First-principles data

r²SCAN+rVV10 predicts that NiCoP2S6 (C2) has an incompressibility of 39 GPa.
r2SCAN predicts that VNi9Sn2 (P4/mmm) has an incompressibility of 201 GPa.
r2SCAN predicts that monoclinic Mo3W4Nb4 (C2/m, #12) has an incompressibility of 252 GPa.
r2SCAN predicts that tetragonal CsSi2BO6 (I41/acd, #142) has an incompressibility of 94 GPa.